When NbPd4Au2 (P1) is calculated with r2SCAN, the average Bader charge of Nb is 1.57 e, the average Bader charge of Pd is -0.21 e and the average Bader charge of Au is -0.36 e.
We ran r2SCAN+rVV10 on SrPuI4 (C2/m) and found that its average Bader charge of Sr is 1.53 e, its average Bader charge of Pu is 1.43 e and its average Bader charge of I is -0.74 e.